B6N3AsP2 [#8] by DFT (PBEsol) → mass per unit volume 3.818 g/cm^3, mean NN distance 1.681 Å, lattice constant a 15.20 Å, b 2.892 Å, unit cell dimension c 4.823 Å, conventional unit cell angle β 90.14 degrees